DFT results

compound  space group  measured  functional  remark  result
I2O5  P21/c, No. 14  -  r²SCAN shifted to the HSE06 gap  -  long-wavelength refractive index 2.15; high-frequency dielectric constant 4.61; RI at 589 nm 2.23; birefringence Δn at long wavelengths 0.222; optical anisotropy Δn (589 nm) 0.265; Abbe no. 17
CdGaAlTe4  I-4, No. 82  -  r²SCAN+rVV10  -  minimum Al–Te interatomic distance 2.63 angstrom; minimum Ga–Te interatomic distance 2.63 angstrom; minimum Cd–Te interatomic distance 2.83 angstrom
Ca3EuV4O12  Pm, No. 6  -  r²SCAN+U  -  N(E_F) 0.25 per eV per atom
Cs2NaTmBr6  Fm-3m  -  r²SCAN+rVV10 shifted to the HSE06 gap  4f levels left out  long-wavelength refractive index 1.76; high-frequency dielectric constant 3.10; RI at 589 nm 1.79; Abbe no. 34; energy at which direct absorption first reaches 1 per micrometre 5.87 eV; calculated absorption onset relative to the band gap 0.19 eV
KCoCdH6  P312, No. 149  -  DFT (r2SCAN)  -  electron effective mass for density of states calculations 2.2 m₀; effective density of states in the conduction band at 300 K 8.1e+19 per cm³; ΔE to next CB 1.55 eV; effective hole mass 31 m₀; m_dh* 34 m₀; effective density of states for holes at T = 300 K 5e+21 per cm³
Rb4NiSbCl12  Cmmm, No. 65  -  r²SCAN+U+rVV10  -  m_h* along b 2.3 m₀; effective hole mass parallel to a 4.9 m₀; effective mass of holes in the c direction 9.9 m₀
ZrSnSe3S  Pmn21, No. 31  -  r²SCAN+rVV10 shifted to the HSE06 gap  -  long-wavelength refractive index 3.14; high-frequency dielectric constant 9.84; RI at 589 nm 3.74; birefringence Δn at long wavelengths 0.487; optical anisotropy Δn (589 nm) 1.444; energy at which direct absorption first reaches 1 per micrometre 1.12 eV
UHTe2  R3m, No. 160  -  r²SCAN+rVV10  -  electron eff. mass (ab plane) 2.3 m₀; m_e* along c 25 m₀
K2Na2CeO4  C2/m  -  DFT (r2SCAN)  -  energy above the ground-state hull 8 meV per atom; cohesive energy of the solid 4.34 eV/atom; mass density 3.40 g/cm3
Ti6Au2ON  Fm-3m  -  DFT (r2SCAN)  -  m(Ti) 0.31 μB; m(Au) 0.03 μB; m(N) -0.04 μB
Ni2Cu13  P-1, No. 2  -  DFT (r2SCAN)  -  Ni 3d orbital occupancy per atom 9.0; centroid of the occupied Ni 3d PDOS (E_F = 0) -1.46 eV; Cu 3d orbital occupancy per atom 9.8; centroid of the occupied Cu 3d PDOS (E_F = 0) -3.04 eV
LaMnAl4  Pmma, No. 51  -  DFT (r2SCAN)  -  calculated electronic band gap 0.0 eV
IrSn  P6/mmm, No. 191  -  DFT (r2SCAN)  -  average QTAIM atomic volume of Ir 20.1 Å³; average QTAIM atomic volume of Sn 19.4 Å³
KAg2YF6  R3, No. 146  -  DFT (r2SCAN)  -  V/N 17 Å3/atom
Cs3AgMg2Cl8  P-3m1, No. 164  -  r²SCAN+rVV10  -  average QTAIM atomic volume of Cs 38.4 Å³; average QTAIM atomic volume of Ag 19.1 Å³; average QTAIM atomic volume of Mg 5.9 Å³; average QTAIM atomic volume of Cl 35.8 Å³
SrRhIrGa2  I-4m2, No. 119  -  DFT (r2SCAN)  -  avg. Bader charge (Sr) 1.43 e; avg. Bader charge (Rh) -0.70 e; avg. Bader charge (Ir) -1.11 e; avg. Bader charge (Ga) 0.19 e
HoNi4Au  F-43m, No. 216  -  DFT (r2SCAN)  -  non-4f contribution to the total magnetic moment 1.36 μB per formula unit; magnetic polarization J with 4f moments omitted 0.19 T; percentage spin polarisation at E_F without 4f moments -70
NaFeO2  Pna21  density 3.36 g/cm³ (β, orthorhombic, calculated from X-ray cell)  r²SCAN+U  -  energy above the ground-state hull 0.0 meV per atom; mass density 3.39 g/cm3
MnPdPt2  I4/mmm, No. 139  -  DFT (r2SCAN)  -  Im ε_inter at ħω = 3 eV 14; Im ε_inter at ħω = 5 eV 4.8
C8H8O4F2  P-1, No. 2  -  r²SCAN+rVV10 shifted to the HSE06 gap  -  long-wavelength refractive index 1.78; high-frequency dielectric constant 3.17; RI at 589 nm 1.89; birefringence Δn at long wavelengths 0.666; optical anisotropy Δn (589 nm) 0.896; energy at which direct absorption first reaches 1 per micrometre 3.32 eV
CaLaPdZn  Amm2, No. 38  -  DFT (r2SCAN)  -  V_zz(Zn) 3.26 ×10²¹ V/m²; η_Q(Zn) 0.05; magnitude of the Zn quadrupole coupling constant 9.61 MHz; highest nuclear quadrupole resonance frequency of zinc 2.88 MHz
Na2U3S8  C2/m, No. 12  -  hybrid DFT (HSE06)  -  calculated electronic band gap 0.3 eV
LaInGe  P3m1, No. 156  -  DFT (r2SCAN)  -  minimum In–Ge interatomic distance 2.74 angstrom; minimum La–Ge interatomic distance 3.10 angstrom
RhZn  C2/m, No. 12  -  DFT (r2SCAN)  -  Rh 4d orbital occupancy per atom 8.6; centroid of the occupied Rh 4d PDOS (E_F = 0) -2.45 eV; Zn 3d orbital occupancy per atom 10; centroid of the occupied Zn 3d PDOS (E_F = 0) -7.19 eV